Computed values

HSE gives Nb2O8W in Pmn2_1 a calculated bandgap energy of 3.41 eV. r²SCAN predicts that Se31Sr32 in Pm-3m has a calculated bandgap energy of 0.41 eV. r²SCAN predicts that Ir4O13Pb4 in F-43m has a calculated bandgap energy of 0.00 eV. r²SCAN gives S2SnTa4VW2 in P4/mmm a calculated bandgap energy of 0.00 eV. HSE predicts that CGe11LiMn11O36 in P1 has a calculated bandgap energy of 2.46 eV. HSE predicts that orthorhombic dicalcium stannide has a calculated bandgap energy of 0.24 eV. In the lab, Ca2Sn (Pnma) shows a band gap of 0.9 eV (298 K). r²SCAN predicts that monoclinic gallium(III) sulfide has a calculated bandgap energy of 2.44 eV. Experiment gives it a band gap of 3.4 eV. r²SCAN predicts that Al2Mo3O12 (aluminum molybdate) in Pbcn has a calculated bandgap energy of 4.22 eV.